Simulation summary

* alpha-NaFeO2-type KBiS2, (11-20) surface, 6.2 Å film: PBEsol+D3(BJ) ionization potential (IP) 4.18 eV
* ordered Cd0.5Hg0.5S0.5Se0.5 (space group P3m1), (11-20) surface, 8.5 Å film: PBEsol ionization potential (IP) 5.78 eV
* zinc-blende Si0.5Ge0.5, (110) surface, 7.9 Å film, hydrogen-capped: PBE ionization potential (IP) 4.62 eV
* KNa2Cl3 (space group Immm), (010) surface, 11.8 Å film: r2SCAN+D3(BJ) ionization potential (IP) 6.69 eV
* hexagonal-diamond Ge (space group P63/mmc), (0001) surface, 13.2 Å film, hydrogen-capped: PBEsol ionization potential (IP) 4.22 eV
* ordered In0.5Al0.5N (space group I-42d), (110) surface, 8.2 Å film: HSE06 ionization potential (IP) 5.93 eV
* SnSi3 (space group R3m), (11-20) surface, 6.1 Å film, hydrogen-capped: PBEsol ionization potential (IP) 4.70 eV
* Zr2N2ClBr, sheet: r²SCAN (remark: doubtful) ionization potential (IP) 6.94 eV
* GeSc2Se2Te2 (space group Imm2), (100) surface, 8.3 Å film: HSE06 ionization potential (IP) 4.61 eV
* ZrTi3O8 (space group Cmmm), (010) surface, 9.8 Å film: PBE ionization potential (IP) 6.95 eV
* ordered Sn0.5Ge0.5Bi2Se4 (space group Cm), 2D form, 1 layer: HSEsol (remark: doubtful) ionization potential (IP) 6.01 eV
* Ga3Al2PAs4 (space group R3m), (11-20) surface, 8.1 Å film: PBE+D3(BJ) ionization potential (IP) 5.13 eV
* ordered AlP0.5As0.5 (space group Cm), (010) surface, 6.0 Å film: PBEsol ionization potential (IP) 5.46 eV
* ordered In0.75Ga0.25N (space group R3m), (11-20) surface, 8.6 Å film: PBEsol+D3 ionization potential (IP) 5.06 eV
* NaCrSe2 (space group R-3m), (11-20) surface, 7.4 Å film: PBE ionization potential (IP) 4.16 eV
* Sn2CGe (space group R3m), (11-20) surface, 5.9 Å film: LDA ionization potential (IP) 4.50 eV